Calculated properties

| Crystal | Space group | System | Functional | Volume [Å³ per atom] |
|---|---|---|---|---|
| C₃Hf₂OZr₂ | No. 166 | at 15 GPa | TM | 12 |
| ordered Zn₀.₂Hg₀.₈Se₀.₄Te₀.₆ | No. 119 | ε_biax = -0.5% in the (001) plane | PBEsol | 31 |
| CaCo₂Ge₂ | No. 139 | - | PET-OMat-S (machine-learned potential) | 16 |
| Al₂Pd | No. 225 | ε_biax = -1% in the (110) plane | HSE12s | 17 |